Simulation summary

* IrSi<sub>3</sub>Y (space group I4mm): PBEsol + SOC energy below which phonons contribute half of the electrical resistivity at 77 K 14 meV